Computed values

Calculations on C14 TaCo2 with DFT-PBEsol yield a density of states within about 0.4 eV of the Fermi level of 1.407 states/eV per atom.

With DFT-PBE, we obtain for thiospinel copper thiochromite (started as I41/amd) a density of states within about 0.4 eV of the Fermi level of 0.409 states/eV per atom, a spin polarisation near the Fermi level of 81.55 % and a largest spin moment on one atom of 2.557 μB.

Calculations on OsSe2 (space group Pa-3) with DFT-r2SCAN yield a density of states within about 0.4 eV of the Fermi level of 0.062 states/eV per atom.

Calculations on VTiGe2 (space group Pmmn) (on the lattice of HfTiGe2) with DFT-PBE yield a density of states within about 0.4 eV of the Fermi level of 0.791 states/eV per atom, a spin polarisation near the Fermi level of 10.11 % and a largest spin moment on one atom of 0.912 μB.

With DFT-PBE, we obtain for RuCoIrPtSi8 (space group Pmm2, No. 25) a density of states within about 0.4 eV of the Fermi level of 0.351 states/eV per atom.

Calculations on VTa5C6 (space group P-3m1, No. 164) (on the lattice of ZrTa5C6) with revTPSS yield a density of states within about 0.4 eV of the Fermi level of 0.385 states/eV per atom.

With DFT (LDA), we obtain for Zr2SeTe3 (space group Pm) a density of states within about 0.4 eV of the Fermi level of 0.274 states/eV per atom.

With r²SCAN+rVV10, we obtain for TaNbAl6 (space group C2/m, No. 12) (C2/m order with 83% unlike pairs) a density of states within about 0.4 eV of the Fermi level of 0.134 states/eV per atom.